scalar-relativistic r²SCAN predicts that a two-atom system of uncharged Be and Ge in free space (lowest electronic state found, positive when Ge carries the partial positive charge) has a net electric dipole at a pair distance of 0.8 Å of -0.44 D, a net electric dipole at a pair distance of 0.9 Å of -0.45 D, a net electric dipole at a pair distance of 1 Å of -0.47 D, a net electric dipole at a pair distance of 1.1 Å of 0.23 D, a net electric dipole at a pair distance of 1.2 Å of -0.27 D and a net electric dipole at a pair distance of 1.3 Å of -0.80 D.

ωB97M-V without VV10//ωB97X-D3(BJ) gives gaseous Ru(MeCp)2 (name: bis(methylcyclopentadienyl)ruthenium) a molecular dipole moment of 0.50 D and a mean static electronic polarisability of 23.1 Å^3.

scalar-relativistic r²SCAN predicts that a two-atom system of uncharged Cl and Pd in free space (lowest electronic state found, positive when Pd carries the partial positive charge) has a net electric dipole at a pair distance of 0.6 Å of -0.25 D, a net electric dipole at a pair distance of 0.7 Å of -0.23 D, a net electric dipole at a pair distance of 0.8 Å of 0.84 D, a net electric dipole at a pair distance of 0.9 Å of 1.27 D, a net electric dipole at a pair distance of 1 Å of 1.77 D and a net electric dipole at a pair distance of 1.1 Å of 2.20 D.

scalar-relativistic r²SCAN predicts that a two-atom system of uncharged Ti and V in free space (lowest electronic state found, positive when V carries the partial positive charge) has a net electric dipole at a pair distance of 0.2 Å of 0.41 D, a net electric dipole at a pair distance of 0.25 Å of 0.41 D, a net electric dipole at a pair distance of 0.3 Å of -0.68 D, a net electric dipole at a pair distance of 0.35 Å of -0.74 D, a net electric dipole at a pair distance of 0.4 Å of -0.77 D and a net electric dipole at a pair distance of 0.45 Å of -0.80 D.

ωB97M-V without VV10//ωB97X-D3(BJ) gives gaseous InMe(OMe) (name: methoxo(methyl)indium) a molecular dipole moment of 1.76 D.

PBE0-D3(BJ) gives gaseous SbI2 a μ of 1.56 D, an E(HOMO) of -6.16 eV, a calculated HOMO-LUMO separation of 2.69 eV, a zero-point correction of 2.8 kJ mol⁻¹, a standard absolute molar entropy, 298 K of 345 J/(mol K) and a calculated harmonic wavenumber of the strongest IR absorption band of 204 1/cm.

ωB97X-D3(BJ) predicts that gaseous Mo(N(CH3)2)Cl4 has a molecular dipole moment of 5.18 D.

ωB97M-V without VV10//ωB97X-D3(BJ) gives gaseous Li(MeCp) (name: (methylcyclopentadienyl)lithium) a molecular dipole moment of 3.74 D.

ωB97M-V without VV10//ωB97X-D3(BJ) predicts that gaseous Ir(CO)3(NO) (name: tricarbonyl(nitrosyl)iridium) has a molecular dipole moment of 0.77 D.

ωB97X-D3(BJ) gives gaseous Ru(OSi(NH2)3)Cp a molecular dipole moment of 2.76 D.

ωB97M-V without VV10//ωB97X-D3(BJ) gives gaseous TeF5 (name: tellurium pentafluoride) a molecular dipole moment of 1.64 D.

PBE0-D3(BJ) gives gaseous Zr(NCO)(OMe)3 a μ of 4.67 D, an E(HOMO) of -7.92 eV, a calculated HOMO-LUMO separation of 7.46 eV, a zero-point correction of 360.9 kJ mol⁻¹, a standard absolute molar entropy, 298 K of 528 J/(mol K) and a calculated harmonic wavenumber of the strongest IR absorption band of 2342 1/cm.

PBE0-D3(BJ) gives gaseous Cr(C2Me2)(CO)5 (C2Me2: 2-butyne) a μ of 4.49 D, an E(HOMO) of -6.38 eV, a calculated HOMO-LUMO separation of 4.86 eV, a zero-point correction of 345.2 kJ mol⁻¹, a standard absolute molar entropy, 298 K of 551 J/(mol K) and a calculated harmonic wavenumber of the strongest IR absorption band of 2058 1/cm.

scalar-relativistic r²SCAN predicts that an isolated pair of neutral Mg and Ca atoms (lowest electronic state found, positive if the Ca end is positive) has a net electric dipole at a pair distance of 2.6 Å of 1.66 D, a net electric dipole at a pair distance of 2.8 Å of 1.96 D, a net electric dipole at a pair distance of 3 Å of -0.27 D, a net electric dipole at a pair distance of 3.25 Å of -0.21 D and a net electric dipole at a pair distance of 3.5 Å of -0.13 D.

PBE0-D3(BJ) gives gaseous TeClI a μ of 1.42 D, an E(HOMO) of -6.49 eV, a calculated HOMO-LUMO separation of 3.52 eV, a zero-point correction of 4.1 kJ mol⁻¹, a standard absolute molar entropy, 298 K of 328 J/(mol K) and a calculated harmonic wavenumber of the strongest IR absorption band of 374 1/cm.

ωB97M-V without VV10//ωB97X-D3(BJ) gives gaseous ScF2 (name: scandium difluoride) a molecular dipole moment of 3.24 D.